First-principles data

Compound  Space group  System  Theory  Remark  Result  observed
CrO  P42/mmc  -2.4% biaxial strain in the (001) plane  PBEsol  -  net magnetization 0.00 μ_B/atom  -
monoclinic Cu4Ni2SiGeO10  Cm, #8  +2.25% strain applied along the [001] axis  OFR2  -  average DOS within approximately ±0.4 eV of the Fermi level 0.307 states/eV per atom; degree of spin polarisation around E_F 6.45 %; largest atomic spin magnetic moment 1.595 μB  -
R-niobia  C2/m, #12  biaxially strained by +0.75% in the (100) plane  DD-r2SCANH  -  computed E_g 4.72 eV  unstrained Nb2O5 (phase not stated): band gap = 3.4 eV (approximate)
orthorhombic AgBi2Sb  Pmmm, #47  -  LDA  -  mean atomic volume 27.6 Å³ per atom  -
trigonal Ge4Sn2STe5  P3m1, #156  -  TPSSh  -  computed direct band gap 0.814 eV  -
cubic MgPd2Ag  Fm-3m, #225  -  AM05  -  average DOS within approximately ±0.2 eV of the Fermi level 0.196 states/eV per atom; modulus of rigidity (Hill average) 30.07 GPa; polycrystalline Young's modulus (Hill) 83.67 GPa; relative energy E_rel (reference: P4/mmm structure) 10.31 meV per atom; ν_H 0.391  -
monoclinic Sc8MnCu2  C2/m, #12  -  MACE-MPA-0 (machine-learned potential)  without LO-TO splitting  highest phonon wavenumber at q = 0 (without LO–TO splitting) 222 cm-1  -
trigonal TiGe2O6  P-31m, #162  lattice parameters set to ZrGe2O6 values  PBEsol  -  conduction-band effective mass 1.33 m_0  -
tetragonal Nb2W3TiC6  P4mm, #99  -  SG4  -  average DOS within approximately ±0.4 eV of the Fermi level 0.404 states/eV per atom  -
CuHg2GaS4  Aem2  -  PBEsol  -  formation enthalpy -0.38 eV atom⁻¹  -
TaMnNi5Rh  Pmmm  -  LDA  -  average DOS within approximately ±0.2 eV of the Fermi level 0.798 states/eV per atom; degree of spin polarisation around E_F 11.25 %; largest atomic spin magnetic moment 3.192 μB  -
AlSe  P63mc  on the lattice of GaSe  rVV10  -  C33 46.50 GPa; C44 10.64 GPa; ν_H 0.264  -